{"compound": "KLiYF5", "space_group": "P21/c", "system": "interstitial H", "method": "r²SCAN with HSE06 band edges", "(+/-) charge transition level above the VBM [eV]": 6.17, "(+/-) charge transition level below the CBM [eV]": 3.39}
{"compound": "rhombohedral potassium lanthanum sulfide", "space_group": "R-3m, #166", "system": "K_{La} center", "method": "r²SCAN+rVV10 with HSE06 band edges", "(-/2-) charge transition level above the VBM [eV]": 1.14, "(-/2-) charge transition level below the CBM [eV]": 2.35}
{"compound": "tetragonal diindium tritelluride", "space_group": "I4_1md, #109", "system": "F_{Te} center, on the 8b lattice site at 0, 0.24, 0.23", "method": "DD-RSH-CAM", "(+/-) charge transition level above the VBM [eV]": 1.20, "(+/-) charge transition level below the CBM [eV]": 1.11}
{"compound": "rutile stannic oxide", "space_group": "P4_2/mnm, #136", "system": "Al_{Sn}–F_{O} pair", "method": "PBE0", "(+/0) charge transition level above the VBM [eV]": 0.76}